compound & space group & theory & 300 K resistivity of 8-nm-wide square nanowires calculated with the r²SCAN functional [uOhm cm] \\
\hline
GeSnYb & No. 63 & r2SCAN & 26.4 \\
PdH & R3m & r2SCAN & 39.1 \\
BaInSn & No. 186 & r2SCAN & 51.4 \\
Pd5InSi & P4/mmm & r2SCAN & 20.4 \\
antiperovskite CSc₃Sn & - & r2SCAN & 58.7 \\
OSc₃Zn & No. 221 & r2SCAN & 38.9 \\
MgNY₃ & No. 221 & r2SCAN & 199.4 \\
Sc2H2O & P-3m1 & r2SCAN & 22.6 \\
MgPd₂Sn & No. 225 & r2SCAN & 23.2 \\
CuSi₂Zr & No. 129 & r2SCAN & 36.6 \\
Ir₂P₂Rb & No. 139 & r2SCAN & 36.0 \\
CdInNi₃S₂ & No. 166 & r2SCAN & 26.3 \\
NSr₂ & No. 166 & r2SCAN & 28.3 \\
P₂ThY & No. 123 & r2SCAN & 28.4 \\
LiMgRhZn & F-43m & r2SCAN & 22.0 \\
B₂BeCe₃Li₃ & No. 189 & r2SCAN & 179.3 \\